tetragonal SrTiO3 (I4/mcm), vanadium (V, which isn't a vacancy) on Ti's site, charge 0, spin 1/2, about C1 symmetry, nucleus: O with 1 V at 1.75 Å, 1 Ti at 2.19 Å and 2 Sr at 2.70 to 2.73 Å, 1.75 Å from the atom with the most spin | DD-PBE0 on HSE06 geometries (remark: some of the distortion may be the host's own) | isotropic hyperfine parameter a for ¹⁷O: 5.86 MHz | axial component of the ¹⁷O hyperfine tensor, (A∥ − A_iso)/2: -1.92 MHz | eQV_zz/h at the ¹⁷O nucleus: -0.57 MHz | Voronoi spin population of the atom: -0.045 electrons